The (112) surface of Ag2CuAsO4 in P1 (ending in half a plane of O over Ag2As, from the bulk band edges) was studied in r²SCAN, where its E_vac − E_CBM equals 4.94 eV.

Within r²SCAN, the AgO6PtTe (001) surface in C2/c, no. 15 (terminated by 3 O, with PtTe beneath, from the bulk band edges) is found to have an E_vac − E_CBM of 8.43 eV.